DFT (r2SCAN) run on Ca2Nb2O7 in C2/m, no. 12 finished: lattice parameter along the a axis = 6.792 Å, b = 9.644 Å, cell parameter along the c axis = 5.472 Å, ρ = 3.568 g cm⁻³, average nearest-neighbor distance ⟨dNN⟩ = 1.937 Å, interaxial angle β in the conventional cell = 101.0 ° [experiment: Ca2Nb2O7 (P21): density 4.39 g/cm³]
DFT (r2SCAN) run on CsIF6 in R-3m, no. 166 (remark: doubtful: two programs disagree under PBEsol) finished: lattice parameter along the a axis = 5.865 Å, cell parameter along the c axis = 16.32 Å
DFT (r2SCAN) run on InGaPSb in Pmm2, no. 25 finished: lattice parameter along the a axis = 4.223 Å, b = 4.248 Å, cell parameter along the c axis = 12.09 Å, ρ = 5.164 g cm⁻³, average nearest-neighbor distance ⟨dNN⟩ = 2.568 Å
DFT (PBEsol) run on Ti7MnGe4 in C2/m, no. 12, ε_biax = +1.6% in the (001) plane finished: lattice parameter along the a axis = 5.160 Å, b = 14.31 Å, cell parameter along the c axis = 5.056 Å, ρ = 6.080 g cm⁻³, average nearest-neighbor distance ⟨dNN⟩ = 2.557 Å, min. Mn–1NN distance = 2.528 Å
DFT (r2SCAN) run on CoVO3 in R-3, no. 148 finished: lattice parameter along the a axis = 4.971 Å, cell parameter along the c axis = 13.73 Å, ρ = 5.353 g cm⁻³, average nearest-neighbor distance ⟨dNN⟩ = 1.897 Å
r²SCAN+D3(BJ) run on Zr3S2Se4 in R3, no. 146, at 0.5 GPa finished: lattice parameter along the a axis = 6.472 Å, cell parameter along the c axis = 18.05 Å, ρ = 4.974 g cm⁻³, average nearest-neighbor distance ⟨dNN⟩ = 2.613 Å, min. Zr–1NN distance = 2.557 Å, maximum distance from Zr to its first-shell neighbors = 2.692 Å
DFT (r2SCAN) run on ZrCuAl in Imma, no. 74 finished: lattice parameter along the a axis = 5.159 Å, b = 5.244 Å, cell parameter along the c axis = 7.204 Å, ρ = 6.194 g cm⁻³, average nearest-neighbor distance ⟨dNN⟩ = 2.714 Å, average distance from Cu to its 6 nearest neighbors = 2.576 Å
DFT (r2SCAN) run on MgZrAuAg in F-43m, no. 216 finished: lattice parameter along the a axis = 6.691 Å, ρ = 9.320 g cm⁻³, average nearest-neighbor distance ⟨dNN⟩ = 2.897 Å
DFT (r2SCAN) run on NaMgSb in F-43m, no. 216 finished: lattice parameter along the a axis = 6.934 Å, ρ = 3.368 g cm⁻³, average nearest-neighbor distance ⟨dNN⟩ = 3.003 Å
DFT (r2SCAN) run on IrPtSn4 in P4/mmm, no. 123, ε_biax = -0.8% in the (001) plane finished: lattice parameter along the a axis = 4.501 Å, cell parameter along the c axis = 6.476 Å, ρ = 10.91 g cm⁻³, average nearest-neighbor distance ⟨dNN⟩ = 2.761 Å, min. Ir–1NN distance = 2.756 Å, maximum distance from Ir to its first-shell neighbors = 2.756 Å
DFT (r2SCAN) run on Ta2PtPd in Cmmm, no. 65, ε_biax = +1.5% in the (001) plane finished: lattice parameter along the a axis = 5.698 Å, b = 8.318 Å, cell parameter along the c axis = 2.774 Å, ρ = 16.76 g cm⁻³, average nearest-neighbor distance ⟨dNN⟩ = 2.774 Å, min. Pt–1NN distance = 2.774 Å
DFT (PBEsol) run on Pt2Au in Fmmm, no. 69 finished: lattice parameter along the a axis = 3.942 Å, b = 3.932 Å, cell parameter along the c axis = 12.13 Å, ρ = 20.75 g cm⁻³, average nearest-neighbor distance ⟨dNN⟩ = 2.768 Å, average distance from Au to its 12 nearest neighbors = 2.829 Å